DFT results

Task: estimate the RPBE//r²SCAN+rVV10 result for the etch step (*Ge)3GeCl + H2O(g) → (*Ge)3Ge(OH) + HCl(g) (H2O replacing Cl) on Ge(111):Cl (1 Cl per top Ge) (cell area 1.25 nm²) (remark: r2SCAN+rVV10 missed its lab check on barriers).
Answer: energy barrier from the adsorbed reactants to the transition state 1.36 eV, ETS (relative to separated reactants) 1.41 eV, reverse barrier height measured from the adsorbed product state 1.04 eV and overall reaction barrier, taken as the greatest climb from any state to a later one on the energy profile including desorption 1.41 eV

Task: estimate the rev-vdW-DF2//r²SCAN+rVV10 result for SiPh(OMe)3 adsorbed on amorphous SiO2 with 4.1 F per nm² (molecular adsorbate, areal density 0.69 nm⁻²) (remark: not checked against measurements; one small patch, and a learned potential made the glass; the surface is metastable, as it has a lower form).
Answer: E_slab+ads − E_slab − E_ads,free -0.73 eV

Q: What does PBE0-D3(BJ)//ωB97X-D3(BJ) give for the gas-phase dissociative electron attachment e⁻ + GeH2MeCl → GeH2Cl⁻ + CH3 (remark: not checked against measurements)?
A: The thermochemical onset at 0 K is 1.06 eV.

Task: estimate the DFT-HSE06 result for antisite In on the As sublattice (InAs) in CuAu-I ordered InGaAs2 (total magnetic moment 1 μB for q = +1 and 0 μB for q = 0) (remark: such energies were too low in their lab check).
Answer: Eem for electron capture at q = +1 (vertical, if radiative) 0.20 eV, vertical photoionization energy for electron emission from charge state 0 0.63 eV and vertical photoionization energy for hole emission from charge state +1 0.43 eV

Task: estimate the DFT-r2SCAN result for a Zn atom (bonded to 4 O; 3.99 Å from the defect) at interstitial H (charge +1; as a hydroxyl; nearest metals Zn at 2.6 Å, In at 2.6 Å, In at 2.7 Å, Ga at 3.4 Å and Ga at 3.4 Å) in amorphous InGaZnO4 generated with a cooling rate of 270 K/ps (remark: not checked against measurements; a learned potential made the glass; without the cell's charged background, about 0.2 eV higher per unit of positive charge; with the core hole its sign may differ).
Answer: initial-state ΔBE(Zn 1s) vs. the Zn mean in the defect-free film -0.13 eV and initial-state contribution to the Zn 1s binding energy shift, referenced to the same atom with no defect present 0.14 eV

Q: What does DFT-HSE06 give for wurtzite GaN with Dy on 33.3% of the cation sites (stress-free, one quasi-random Ga32Dy16N48 cell, single domain) (remark: not checked against measurements)?
A: The piezoelectric coefficient e33 is 1.67 C/m2, the piezoelectric coefficient e31 is -0.61 C/m2, the piezoelectric coefficient e15 is -0.32 C/m2 and the effective piezoelectric stress coefficient e31,f of a clamped film is -1.48 C/m2.

Task: estimate the DFT-HSE06 result for interstitial O (O_i) in rock-salt magnesium oxide (charge +1, spin 1/2, about C2h symmetry, nucleus: O with 1 O at 1.32 Å and 3 Mg at 1.95 to 2.12 Å, part of the defect and with the most spin, mean of 2 alike).
Answer: Fermi contact hyperfine coupling a_iso of ¹⁷O -30.2 MHz, ¹⁷O dipolar hyperfine coupling T (A∥ = a_iso + 2T) -70.7 MHz, atomic spin population (Voronoi partitioning) 0.377 electrons, atomic s spin population ρs (PAW sphere) 0.006 electrons and p contribution to the site's PAW-sphere spin magnetisation 0.328 electrons

Q: What does PBE0-D3(BJ) on r²SCAN+rVV10 geometries give for the reaction Al-N + H2 → Al-H + H-N of one molecule with one Al-N bond in amorphous AlN network (for one 1.97 Å Al–N linkage taken as typical, its attacked Al having 4 bonds to N and its outgoing N bridging 4 Al at 89°, 107° and 112° to the linkage) (remark: a learned potential made the glass; leaves out any barrier to the bond's final parting)?
A: The calculated gamma-point energy gap of the simulation cell at the TS geometry is 4.22 eV.

Task: estimate the RPBE//rev-vdW-DF2 result for CH3 adlayer on the N/Ti-terminated TiN(100) surface (supercell area of 1.07 nm²) (remark: not checked against measurements).
Answer: average chemisorption or physisorption energy per adsorbate at 0.9 per nm², negative if bound -1.46 eV, average chemisorption or physisorption energy per adsorbate at 2.8 per nm², negative if bound -1.42 eV, average chemisorption or physisorption energy per adsorbate at 5.6 per nm², negative if bound -1.31 eV, average chemisorption or physisorption energy per adsorbate at 6.5 per nm², negative if bound -1.23 eV, average chemisorption or physisorption energy per adsorbate at 7.5 per nm², negative if bound -1.13 eV and average chemisorption or physisorption energy per adsorbate at 8.4 per nm², negative if bound -1.00 eV

Task: estimate the r²SCAN ΔSCF on r²SCAN+rVV10 geometries result for a Cl atom (in Cl4H5HfN3Ta; bonded to Ta; Cl-Ta 2.40 Å) of the adsorbed product of the step Hf-N-H* + TaCl5 → Hf-N-TaCl4* + HCl (earlier: HfCl4 binds at N-H and loses Cl as HCl, then NH3 replaces the grafted group's Cl with NH2, releasing HCl (three times)) on β-Si3N4 (0001) with surface densities of 6.0 nm⁻² for NH2 and 6.0 nm⁻² for NH (adsorbed at a surface density of 0.67 × 10¹⁴ per cm²) (remark: its lab check passed, but had no case like this; the product may have lower forms).
Answer: Cl 2p3/2 BE (vs. E_vac of the adsorbate-free surface, one-point calibration to experiment) 201.25 eV

Task: estimate the DFT-PBEsol result for an isolated Rh adatom at an Cu-alloyed A-type step edge on Rh(111) (Cu in alternate edge sites) (remark: the same calculation in r2SCAN+rVV10 missed its lab check on metal adatoms; the added element's arrangement is assumed).
Answer: ΔE_ads at the bottom of the step, from the free atom (negative for exothermic adsorption) -6.132 eV

Task: estimate the ωB97M-V/SMD//B3LYP-D4 result for the intermediate in the aqueous cleavage of the Si-C bond of Si(OH)3-CH=CH2 (a cluster model of a low-k film, as made or after a plasma) by OH⁻ (3 further explicit waters, etchant at 1 mol/L, associative path; at this point: adduct).
Answer: Si–C(leaving group) Wiberg bond index 0.73, intrinsic atomic orbital (IAO) charge on the Si center 1.75 e and leaving C atom charge (IAO) -0.59 e

Q: What does DFT-r2SCAN give for an O atom (bonded to 4 In; 3.46 Å from the defect) at interstitial H (charge +1; as a hydroxyl; nearest metals Zn at 2.2 Å, In at 2.6 Å, In at 2.7 Å, In at 2.8 Å and In at 2.9 Å) in In-Ga-Zn oxide (amorphous, 10:1:1 metal atomic ratio) (remark: such values missed their lab check; a learned potential made the glass)?
A: The NQCC C_Q for ¹⁷O is 2.52 MHz and the η (EFG) is 0.39.

Q: What does HSE06 (relaxed in HSE06) give for O interstitial in 2:1:1 (In:Ga:Zn) amorphous In-Ga-Zn oxide (at a site where it rests at charge 0 as a peroxide ion, with O bonded to Ga at 1.87 Å, In at 2.22 Å, and O bonded to Zn at 2.12 Å, In at 2.13 Å, In at 2.50 Å, Fermi level at the conduction band minimum, against ½O2) (remark: a learned potential made the glass; not checked against measurements, and a related check on crystals missed; one site in one model; includes a lasting rearrangement of the glass)?
A: The E_f (q = -1) is 0.59 eV and the E_f (q = -2) is -0.74 eV.

Q: What does ωB97M-V//ωB97X-D3(BJ) give for the gas-phase dissociation MoO2Cl⁻ → MoOCl⁻ + O (remark: not checked against measurements; a ground state's spin is unsure)?
A: The dissociation energy (T = 0 K) is 7.09 eV.

Task: estimate the HSE06 on r²SCAN+rVV10 geometries result for Lu-doped layered hexagonal GaN (8.33% of cation sites, layers held flat) (εxx = εyy = -3% referred to the wurtzite phase's (0001) plane, one SQS realization, Ga44Lu4N48) (remark: not checked against measurements).
Answer: energy relative to the wurtzite film 606.9 meV per formula unit